First-principles data

TASK predicts that an In dangling bond (backed by two As and one O) with Si in place of the In near the interface of HfO2 on In-terminated InAs(001) (0.2 Å into the InAs from interface 1, the upper cation-terminated (001) face of InAs against HfO2) (remark: one site in one model; one charge is only metastable; a nearby site is lower; a lower state of another sort isn't counted; its depth differs with its charge; the same calculation in HSE06 missed its lab check) has a transition level above valence band of InAs (+2/+1) of -0.71 eV.
TASK predicts that As_In near the interface of Al2O3 on InAs(001) with In termination (6.8 Å into the InAs from interface 1, the upper cation-terminated (001) face of InAs against Al2O3, at a site bonded to 4 As) (remark: one site in one model; the same calculation in HSE06 missed its lab check) has a transition level above valence band of InAs (+2/+1) of 0.38 eV and a transition level above valence band of InAs (+1/0) of 0.52 eV.